r2SCAN ΔSCF on r2SCAN+rVV10 geometries run on hydroxylated wurtzite ZnO(0001), with 5.6 bridging OH per nm², O atom (in C5H13InNO; bonded to H and In, and to Zn of the surface; accepting an H bond from O) of the adsorbed product of the step O-InMe(dmp)* + H2O → O-In(OH)(dmp)* + CH4 (earlier: InMe2(dmp) binds at O-H and loses Me as CH4; dmp = 3-dimethylaminopropyl), coverage 0.92 per nm² (remark: its lab check passed, but had no case like this; the slab has an unscreened polarization field; the product may have lower forms) finished: final-state (screening) part of the O 1s shift (relative to the substrate's own line) = 0.94 eV